At the r²SCAN+SOC level, a (100)-oriented PtTe5 surface (#10) (film 15.3 angstroms in thickness) (remark: doubtful: it includes the strain energy of another functional's geometry) shows a γ_surf of 0.23 J/m2.

At the SevenNet-0 (machine-learned potential) level, a (11-20)-oriented SrLaIr2Ga2 surface (#164) (film 6.4 angstroms in thickness) shows a γ_surf of 0.94 J/m2.

According to MACE-MPA-0 (machine-learned potential), a (110)-oriented TaPd surface (#123) (film 3.9 angstroms in thickness) has a γ_surf of 2.28 J/m2.

At the hybrid DFT (HSE06) level, a (100)-oriented YMnSiN surface (#129) (film 7.2 angstroms in thickness) (remark: doubtful: it includes the strain energy of another functional's geometry) shows a γ_surf of 1.47 J/m2.

According to hybrid DFT (HSE06), the (10-11) surface of Pd2AuSi4 (R-3m) (10.0 Å film) (remark: doubtful: it includes the strain energy of another functional's geometry) has a γ_surf of 0.86 J/m2.

At the hybrid DFT (HSE06) level, the (101) surface of CuGa2Te4 (I-42m) (10.3 Å film) (remark: doubtful: it includes the strain energy of another functional's geometry) shows a γ_surf of 0.40 J/m2.

According to DFT-PBEsol, a (110)-oriented HfZrCSi surface (#123) (film 7.5 angstroms in thickness) has a γ_surf of 1.14 J/m2.

At the PET-OMAD-S (machine-learned potential) level, a (010)-oriented BaAg5Ga2 surface (#71) (film 7.5 angstroms in thickness) shows a γ_surf of 0.82 J/m2.

According to rMS-RPBEl, the (100) surface of FrAsSe3 (P21) (19.8 Å film) (remark: doubtful: it includes the strain energy of another functional's geometry) has a γ_surf of 0.19 J/m2.

According to DFT (r2SCAN), a (101)-oriented Nb2Co2In surface (#127) (film 4.2 angstroms in thickness) has a γ_surf of 2.17 J/m2.

At the hybrid DFT (HSE06) level, a (001)-oriented Rh8Ni surface (#139) (film 5.6 angstroms in thickness) (remark: doubtful: it includes the strain energy of another functional's geometry) shows a γ_surf of 2.48 J/m2.

At the DFT (r2SCAN) level, a (101)-oriented Au2Zn2In surface (#139) (film 10.7 angstroms in thickness) shows a γ_surf of 0.83 J/m2.

At the MACE-MPA-0 (machine-learned potential) level, a (110)-oriented Pt3Cu2 surface (#83) (film 4.3 angstroms in thickness) shows a γ_surf of 1.87 J/m2.

According to WC, the (100) surface of CaFeNiSi2 (I-4m2) (9.7 Å film) (remark: doubtful: it includes the strain energy of another functional's geometry) has a γ_surf of 1.94 J/m2.

At the hybrid DFT (HSE06) level, a (110)-oriented ordered InTe0.5S0.5 surface (#31) (film 15.6 angstroms in thickness) (remark: doubtful: it includes the strain energy of another functional's geometry) shows a γ_surf of 0.23 J/m2.

According to DFT (LDA), a (010)-oriented Y2NiSi2 surface (#12) (film 8.3 angstroms in thickness) (remark: doubtful: it includes the strain energy of another functional's geometry) has a γ_surf of 1.99 J/m2.

According to BEEF-vdW, a (11-20)-oriented Sc2InSe surface (#194) (film 7.3 angstroms in thickness) (remark: doubtful: it includes the strain energy of another functional's geometry) has a γ_surf of 0.94 J/m2.

At the DFT (LDA) level, a (11-20)-oriented Sc2SbSe surface (#187) (film 7.9 angstroms in thickness) (remark: doubtful: it includes the strain energy of another functional's geometry) shows a γ_surf of 1.07 J/m2.

According to HISS+SOC, a (010)-oriented ordered Hg0.75Zn0.25S surface (#8) (film 8.1 angstroms in thickness) (remark: doubtful: it includes the strain energy of another functional's geometry) has a γ_surf of 0.27 J/m2.

According to SevenNet-l3i5 (machine-learned potential), a (110)-oriented FePt5Zn4 surface (#123) (film 7.9 angstroms in thickness) has a γ_surf of 1.42 J/m2.

At the hybrid DFT (HSE06) level, a (100)-oriented AgAs2 surface (#14) (film 11.7 angstroms in thickness) (remark: doubtful: it includes the strain energy of another functional's geometry) shows a γ_surf of 0.19 J/m2.

At the DFT-PBEsol level, the (100) surface of Sc2Mn2CSi2 (I4/mmm) (3.8 Å film) shows a γ_surf of 1.95 J/m2.

At the PBEsol+SOC level, a (11-20)-oriented MnFe surface (#187) (film 4.9 angstroms in thickness) (remark: doubtful) shows a γ_surf of 3.47 J/m2.

At the PET-OMat-S (machine-learned potential) level, a (110)-oriented Fe3Ni4 surface (#71) (film 10.1 angstroms in thickness) shows a γ_surf of 2.11 J/m2.